Computed values

Compound & Symmetry & Theory & Largest local spin moment inside an integration sphere [μ_B] & Mean spin splitting ⟨ΔE$_{s}$⟩ of the filled bands (topmost 1 eV) [eV] & Mean spin splitting ⟨ΔE$_{s}$⟩ of the empty bands (lowest 1 eV) [eV] & Energy difference E$_{non}$-AM − E$_{AM}$ between the most stable non-altermagnetic and altermagnetic orders [meV per magnetic atom] & observed \\
\hline
MnSeO$_{4}$ & #62 & r²SCAN+U & 4.19 & 0.006 & 0.030 & 2.2 & ordered moment 4.95 μB (β, ZnSO4 type, for Mn, 5 K, neutron diffraction) \\